cubic AlB3N4 (P-43m, no. 215), +4.5% uniaxial strain along [111], other dimensions held; GW (G₀W₀@PBEsol); computed bandgap 4.95 eV
orthorhombic CSi2 (Imm2, no. 44); GFN1-xTB (tight binding); average volume per atom 14.3 Å^3/atom
trigonal InY3Al2N6 (P3m1, no. 156); PET-MAD-S 1.6 (machine-learned potential); ΔH_f -1.26 eV atom⁻¹
Cu2ZnSnO4 (P4mm), at 1 GPa; revPBE+D3(BJ); N(E) within ~0.2 eV of E_F 0.267 states/eV per atom
tetragonal tungsten trisulfide (P-421m, no. 113); PBE+D3(BJ); average volume per atom 30.0 Å^3/atom
orthorhombic SnAl3 (Cmmm, no. 65); DFT (PBEsol); average volume per atom 19.2 Å^3/atom
monoclinic ordered KNaSi0.25Ge0.75As2 (C2, no. 5), -3.6% biaxial strain in the (001) plane, other dimensions held; PBEsol+D3; computed bandgap 0.66 eV
rhombohedral chromium(III) telluride (R-3, no. 148); MACE-MPA-0 (machine-learned potential); elastic modulus C44 29.66 GPa; Poisson's ratio from the Hill-averaged bulk and shear moduli 0.245; longitudinal sound velocity v_l (polycrystalline) 3.458 km s⁻¹; polycrystalline transverse sound velocity 2.010 km s⁻¹; Θ_D (elastic) 224.9 K
monoclinic ordered Sc0.5Al0.5N (C2/m, no. 12), +1.6% biaxial strain in the (010) plane; DFT (PBEsol); ε_s 54.2
trigonal ordered TiS0.4Se1.6 (P-3m1, no. 164), on the lattice of Hf5S2Se8; DFT-LDA (remark: doubtful); N(E) within ~0.4 eV of E_F 0.365 states/eV per atom
In4TeSe2S (P3m1); PET-MAD-S 1.6+D3(BJ) (machine-learned potential); incompressibility 29 GPa
Ba2HfNbO6 (P4/mmm); MACE-MPA-0 (machine-learned potential); elastic modulus C44 67.98 GPa; Poisson's ratio from the Hill-averaged bulk and shear moduli 0.278; longitudinal sound velocity v_l (polycrystalline) 6.012 km s⁻¹; polycrystalline transverse sound velocity 3.336 km s⁻¹; Θ_D (elastic) 452.4 K
tetragonal LiCaMg2 (P4/mmm, no. 123), +1.2% biaxial strain in the (001) plane; DFT (PBEsol); N(E) within ~0.2 eV of E_F 0.560 states/eV per atom; energy relative to the unstrained structure 1.009 meV per atom; mean biaxial stress (tension positive) 0.505 GPa
tetragonal PbCaHf2O6 (I-42m, no. 121); DFT (PBE); ΔH_f -2.97 eV atom⁻¹
monoclinic V2TaTiC4 (P2/c, no. 13); r2SCAN meta-GGA; average volume per atom 9.8 Å^3/atom
orthorhombic LuYAl2O6 (Imm2, no. 44); r2SCAN meta-GGA; ε_s 26.2